Computed values

- Ni2InSi2 (I4/mmm, tetragonal): r²SCAN energy of formation -0.13 eV per atom
- ZnZr2Mg2 (I4/mmm, tetragonal): r²SCAN energy of formation -0.11 eV per atom
- ZnRh5 (P4/mmm, tetragonal): SevenNet-0 (machine-learned potential) lowest optical phonon at the zone centre (negative if imaginary) 59.37 cm⁻¹
- InCd2NaSeS3 (Cm, monoclinic): r²SCAN mean electronic relative permittivity 5.031, long-wavelength refractive index (mean over directions) 2.243
- Pt2RhGe2 (P-3m1, trigonal): HSE06 volume 16.4 Å³ per atom
- SrInCuS3 (Cmcm): LDA (remark: without LO-TO splitting) top optical phonon 290 cm⁻¹
- Al2RhIr (Fm-3m, cubic): r²SCAN resistivity at 300 K 5.0 μΩ cm
- In4As3P (Cm): N12 volume 27.2 Å³ per atom
- chalcopyrite magnesium germanium arsenide, at p = 1.5 GPa: PET-OMat-S+D3(BJ) (machine-learned potential) volume 24.0 Å³ per atom
- PdB (Cmcm): r2SCAN+rVV10+SOC calculated band gap 0.00 eV
- vanadium monosulfide (P-6m2, hexagonal): PET-OMAD-S (machine-learned potential) energy of formation -1.06 eV per atom [experimental value: VS (phase not stated): formation enthalpy -45 kcal/mol (298 K)]
- CdZn3S3Te (P3m1), +1.5% uniaxial strain along [1-100]: HSE06 calculated smallest direct gap 1.088 eV, energy relative to the unstrained cell 1.149 meV/atom, uniaxial stress, positive in tension 1.048 GPa